Crystal	Symmetry	Case	Functional	Remark	Result
gas-phase ion-pair formation e⁻ + InH3(NMe3) → InH2(NMe3)⁺ + H⁻ + e⁻	-	-	PBE0-D3(BJ)//ωB97X-D3(BJ)	not checked against measurements	thermochemical threshold energy at 0 K 7.89 eV
otherwise clean Si(001)-2×1 at ε∥ = +3.0%	-	reaction SiH2* → SiH* + H* (decomposition of an adsorbed fragment; the group's H moves to a surface Si atom that is two bonds from its site) bridging the two atoms of one dimer (Si and Si), 2.51 nm² supercell	transition-state theory on r2SCAN+rVV10	this method missed its lab check on barriers; a bare dimer is flat rather than buckled in some state; on this stretched face a flat dimer may be lower; the path was followed in a higher electronic state	log10 of the rate constant of crossing the barrier in s⁻¹ (400 °C) 5.0; log10 of the rate constant of crossing the barrier in s⁻¹ (600 °C) 6.8; log10 of the rate constant of crossing the barrier in s⁻¹ (800 °C) 8.0; log10 of the rate constant of crossing the barrier in s⁻¹ (1000 °C) 8.8
model SiOCH: methylated a-SiO2, 2.8 Si-CH3 nm⁻², 1.4 OH nm⁻²	-	reaction O-H* + Ru(PhEt)(Et-chd) → O-Ru(PhEt)(Et-chd·H)* (Ru(PhEt)(Et-chd) = (1-ethyl-1,4-cyclohexadiene)(ethylbenzene)ruthenium) at a full inhibitor layer of butylphosphonic acid (bound by BuPO3H2 + OH* → PC4H10O3* + H2O; 0.7 per nm²), 1.45 nm² slab cell, gas phase at 10 Pa	transition-state theory on rev-vdW-DF2//r2SCAN+rVV10	not checked against measurements; one patch of a glass that a learned potential made; the product can fall back, so it assumes a further step that takes 1 s; the slab may have a lower form; with estimated vibrations	log10 of the net rate per site in s⁻¹, ignoring competing reactions (150 °C) -19.5; log10 of the net rate per site in s⁻¹, ignoring competing reactions (250 °C) -18.9; log10 of the net rate per site in s⁻¹, ignoring competing reactions (350 °C) -18.4
solution-phase reaction Si(CH3)2(OSiH3)2 + HF → SiF(CH3)2(OSiH3) + SiH3(OH) (solvent: water)	-	1 M in pure H2O, no dissociation, no explicit solvent waters	DLPNO-CCSD(T)/CBS//B3LYP-D4 plus ωB97M-V/SMD solvation	checked against only a few measurements; the continuum hydrates HF too weakly	Gibbs energy of reaction at 25 °C -31.5 kJ/mol
hydroxylated m-ZrO2(-111) with 4.5 × 10¹⁴ bridging OH/cm²	-	reaction [C6H6N]* + Ru(EtCp)2 → EtCp* + [C6H6N]Ru(EtCp)* (Ru(EtCp)2 = bis(ethylcyclopentadienyl)ruthenium) at a full inhibitor layer of aniline (bound by aniline + OH* → C6H6N* + H2O; 2.3 per nm²), 1.33 nm² slab cell, gas phase at 10 Pa	transition-state theory on HSE06-D3(BJ)//r2SCAN+rVV10	not checked against measurements; from a constrained structure, not a true saddle; with estimated vibrations	log10 of the rate constant of the reaction from the adsorbed state in s⁻¹ (250 °C) -6.8
amorphous InGaZnO4 of low density (5.24 g/cm³)	-	-	G₀W₀@r2SCAN	a learned potential made the glass; larger cells give narrower gaps	computed gap with tail states 3.08 eV
amorphous InGaO_x (In/Ga = 1/1)	-	O atom (neighbours Ga at 1.92 Å (which has 5 O), In at 2.15 Å (6 O), In at 2.22 Å (6 O), In at 2.28 Å (6 O)), sample 1, generated by quenching, no defect introduced	HSE06 ΔSCF on r2SCAN geometries	not checked against measurements; a learned potential made the glass	core-level O 1s binding-energy shift (relative to its element's mean in the defect-free film) 0.04 eV
the aqueous oxidation of the Si-H bond of Si(GeH3)(SiH3)2-H (a cluster model of SiGe) by HO2⁻	-	3 further explicit waters, etchant at 1 mol/L, multistep oxidation	r2SCAN-D4/SMD//B3LYP-D4	this method missed its lab check	Gibbs energy barrier at 25 °C (largest rise from the reactants or any minimum reached first) 44.2 kJ/mol; log10 of the Eyring rate per bond in s⁻¹ (25 °C, 1 mol/L of etchant) 5.0
hydroxylated rutile SnO2(110) (4.7 terminal OH nm⁻², 4.7 bridging OH nm⁻²)	-	reaction O-Sn(NMe2)3* + H2O → O-Sn(NMe2)2(OH)* + HNMe2 (co-reactant's ligand exchange; following O-H* + Sn(NMe2)4 → O-Sn(NMe2)3* + HNMe2; the grafted Sn is bonded to one O and one OH of the surface), 1.29 nm² supercell	transition-state theory on HSE06-D3(BJ)//r2SCAN+rVV10	r2SCAN+rVV10 missed its lab check on barriers; a barrierless path may exist; a lower path may exist; sensitive to the slab's thickness	log10 of the rate constant of crossing the barrier in s⁻¹ (from the adsorbed state, 300 °C) 4.9; log10 of the rate constant of crossing the barrier in s⁻¹ (from the adsorbed state, 400 °C) 6.2
gas-phase reaction Si(OMe)3(acac) → Si(OMe)2(acac) + OMe	-	acac: acetylacetonato	a collision-limit estimate on CCSD(T)//PBE0-D3(BJ)	not checked against measurements	log10 of an upper bound on the high-pressure rate constant in s⁻¹ (200 °C) -12.9; log10 of an upper bound on the high-pressure rate constant in s⁻¹ (300 °C) -7.2; log10 of an upper bound on the high-pressure rate constant in s⁻¹ (400 °C) -3.3
the gas-phase dissociative electron attachment e⁻ + FeF2(CO)3 → FeF2(CO)2⁻ + CO	-	-	r2SCAN-D4//ωB97X-D3(BJ)	not checked against measurements; a ground state's spin is unsure	thermochemical threshold energy at 0 K -2.30 eV
amorphous 1:2:1 indium-gallium-zinc oxide	-	O atom (neighbours Ga at 1.86 Å (which has 5 O), Zn at 1.91 Å (4 O), In at 2.06 Å (5 O); 2.53 Å from the defect) at an O vacancy (charge +2; the missing O was bonded to 1 In and 2 Ga; nearest metals In at 1.8 Å, Ga at 1.9 Å, Ga at 2.2 Å, Ga at 3.5 Å and Zn at 3.7 Å)	r2SCAN ΔSCF	not checked against measurements; a learned potential made the glass; includes a lasting rearrangement of the glass; without the cell's charged background, about 0.2 eV higher per unit of positive charge	core-level O 1s binding-energy shift (relative to its element's mean in the defect-free film) -0.48 eV
gaseous Co(SiH3)(CO)2	-	name: dicarbonyl(silyl)cobalt	ωB97M-V//ωB97X-D3(BJ)	a ground state's spin is unsure; spin-contaminated	change in the cation's energy on relaxing from the neutral's geometry (the cation is rearranged) -1.20 eV; change in the anion's energy on relaxing from the neutral's geometry -0.59 eV
rutile modification of TiO2	-	(100) film clamped to the lattice of IrO2, space group Pnn2	r2SCAN+rVV10	not checked against measurements	share of O in the valence band edge 1; share of Ti in the conduction band edge 0.95; share of O in the conduction band edge 0.05
metallic silver	Fm-3m	one fluorine atom captured by a single vacancy	RPBE on rescaled r2SCAN geometries	not checked against measurements; it has a very soft mode at the vacancy, so its vibrations are rough	log10 of the vacancies per host atom needed to trap half of the F (100 °C) -17.6; log10 of the vacancies per host atom needed to trap half of the F (400 °C) -10.9; log10 of the vacancies per host atom needed to trap half of the F (800 °C) -7.8
TaF5 + AlI3 → AlFI3 + TaF4 reaction with all species adsorbed on Al-terminated Al3Ta(110)	-	-	r2SCAN+rVV10//rev-vdW-DF2	this method puts whole depositions too far uphill; an adsorbate has partly split	reaction energy (each species adsorbed separately) 0.46 eV
corundum (aluminum(III) oxide)	-	N substituting for O adjacent to N substituting for O, charge +2, spin 1, about C1 symmetry, nucleus: Al with 4 O at 1.74 to 2.08 Å and 2 N at 1.94 to 2.08 Å, 1.94 Å from the atom with the most spin	DD-PBE0 on HSE06 geometries	the isotropic part lacks core polarization	isotropic ²⁷Al hyperfine coupling a -8.55 MHz; axial ²⁷Al hyperfine coupling b (A∥ = a + 2b) 2.81 MHz
WSi2 on Si-terminated tetragonal WSi2(112) (thermal ALD, pulse order: W((CH3)3CN)2(N(CH3)2)2, SiH4)	-	doses: 10 Pa for 2 s then 100 Pa for 10 s, with 5 s purges	a mean-field microkinetic model on RPBE//rev-vdW-DF2 (worse than guessing on published processes)	this model missed its lab check; growth from the precursor alone may be false; the model has no sink for the precursor's carbon, so any that stays limits growth; saturation is unsure, as dense layers rebuild the surface; no growth of WSi2; that may be false, as this functional puts deposition too far uphill	net Si growth per cycle (100 °C) 0.00 atoms/nm²; net W growth per cycle (100 °C) 0.00 atoms/nm²; net Si growth per cycle (200 °C) 0.00 atoms/nm²; net W growth per cycle (200 °C) 0.00 atoms/nm²; net Si growth per cycle (300 °C) 0.00 atoms/nm²; net W growth per cycle (300 °C) 0.00 atoms/nm²
nonpolar Pbcn phase of HfO2 with 3.12% of the cations replaced by La, 3.12% by Sc and 1.56% of the O atoms removed for charge neutrality	-	stress-free, Hf30LaScO63 SQS supercell, one configuration	r2SCAN+rVV10	not checked against measurements	energy relative to the polar Pca21 phase 74.4 meV per formula unit
hydroxylated monoclinic HfO2(-111) slab carrying 2.3 bridging and 2.3 terminal OH groups per square nanometer	-	band of the O-H stretch of OH bonded to Hf (one mode per cell) at the reacting site before the step O-H* + SiMe2(NMe2)2 → O-SiMe2(NMe2)* + HNMe2, 1.3 nm² surface cell	PBEsol	such values missed their lab check in r2SCAN+rVV10	harmonic wavenumber 3704 cm-1
isolated neutral S–Y diatomic system	-	vs. E_cm, classical scattering on the repulsive part of V(r), lowest state found	scalar-relativistic ωB97M-V	not checked against measurements	momentum-transfer cross section (at 100 eV) 4.04 Å²; momentum-transfer cross section (at 300 eV) 2.40 Å²; momentum-transfer cross section (at 1000 eV) 1.15 Å²; momentum-transfer cross section (at 3000 eV) 0.549 Å²
gas-phase dissociation ZnMe(NHMe)⁺ → Zn(NHMe) + CH3⁺	-	-	ωB97M-V//ωB97X-D3(BJ)	not checked against measurements	dissociation energy at 0 K 5.17 eV
MeNH2 adsorbed on bare cubic TaN(100), distorted	-	adsorbed without dissociation, 0.65/nm²	r2SCAN+rVV10	the thin slab distorts; the surface is metastable, as it has a lower form	shortest bond from adsorbate N to surface Ta 2.29 Å; largest change in C-N bond length on adsorption 0.015 Å; largest change in C-H bond length on adsorption -0.007 Å; largest change in N-H bond length on adsorption 0.007 Å
reaction ZrH2F(g) + e⁻ → ZrHF⁺(g) + H(g) + 2e⁻	-	-	r2SCAN-D4//ωB97X-D3(BJ)	not checked against measurements	thermochemical threshold energy at 0 K 10.18 eV